First-principles data

Q: What does optB88-vdW//rev-vdW-DF2 give for the reaction NiCl2* → NiCl* + Cl* on Ni/Si-terminated NiSi(111) precovered with 3.5 N(CH3)2 per nm² (1.16 nm² cell) (remark: the same calculation in rev-vdW-DF2 missed its lab check on clean surfaces' barriers; the layer rearranges into a higher form than its reference, and a lower one may exist)?
A: The activation energy of the reverse reaction from the separately adsorbed products is 1.33 eV, the transition-state level on the energy profile, with the gas-phase reactant as zero is -2.87 eV and the change in transition-state energy from the clean surface, with both energies relative to the gas is 0.95 eV.

Q: What does rev-vdW-DF2 give for the reaction Si3H8* → SiH3SiHSiH3* + H* on Co/Si-terminated CoSi(100) precovered with 8.5 Cl per nm² (1.17 nm² cell) (remark: this method missed its lab check on clean surfaces' barriers; the surface itself rearranges; the layer rearranges into a higher form than its reference, and a lower one may exist; the barrier may be too low, as DFT didn't follow the whole path)?
A: The activation energy of the reverse reaction from the separately adsorbed products is 1.11 eV and the transition-state level on the energy profile, with the gas-phase reactant as zero is 0.96 eV.